Computed values

Within r2SCAN+rVV10, Cc Cu2SiSe3(010) on F-43m ZnTe(110) is found to have a work of separation of 0.184 J/m2, a minimum atom–atom distance between film and substrate of 2.40 Å and an interface dipole of 0.196 eV.
Within r2SCAN+rVV10, Tl2O(0001)/Li3TaO4(001) is found to have a work of separation of 0.370 J/m2, a minimum atom–atom distance between film and substrate of 3.09 Å and an interface dipole of -0.220 eV.
Within r2SCAN+rVV10, GeSe(100)/BaO(100) is found to have a work of separation of 0.609 J/m2, a minimum atom–atom distance between film and substrate of 1.79 Å and an interface dipole of 1.70 eV.
BaS3(100)/Bi2Se3(0001) was studied in r2SCAN+rVV10, where its work of separation equals 0.338 J/m2, its minimum atom–atom distance between film and substrate equals 3.21 Å and its interface dipole equals -0.0819 eV.
Within r2SCAN+rVV10, Fd-3m MgAl2O4(110) on Imma NiFe2O4(100) [spinel (110)] is found to have a work of separation of 3.97 J/m2, a minimum atom–atom distance between film and substrate of 1.92 Å and an interface dipole of -0.000797 eV.
Within r2SCAN+rVV10, Ag(110)/MnTe(0001) (remark: this method failed a lab check: work of separation) is found to have a work of separation of 1.00 J/m2.
LaRh2(110)/GeSe(001) was studied in r2SCAN+rVV10 (remark: this method failed a lab check: work of separation), where its work of separation equals 2.50 J/m2.
Within r2SCAN+rVV10, AlP(110)/MgGeAs2(100) is found to have a work of separation of 1.04 J/m2, a minimum atom–atom distance between film and substrate of 2.34 Å and an interface dipole of 1.09 eV.
F-43m InAs(110) on I-42d ZnSnSb2(110) was studied in r2SCAN+rVV10, where its work of separation equals 1.31 J/m2, its minimum atom–atom distance between film and substrate equals 2.43 Å and its interface dipole equals 0.0125 eV.
Within r2SCAN+rVV10, Ag(100)/SrIn2O4(100) (remark: this method failed a lab check: work of separation) is found to have a work of separation of 1.58 J/m2.
Within r2SCAN+rVV10, I-42d CuGaTe2(110) on Cmcm TlI(010) is found to have a work of separation of 0.255 J/m2, a minimum atom–atom distance between film and substrate of 2.71 Å and an interface dipole of 0.593 eV.
Within r2SCAN+rVV10, K2PtCl6(111)/WSe2(0001) is found to have a work of separation of 0.296 J/m2, a minimum atom–atom distance between film and substrate of 3.69 Å and an interface dipole of 0.00528 eV.